When Mo3O4 (space group P63/m) is calculated with r²SCAN, the average volume per atom is 12.5 Å^3/atom.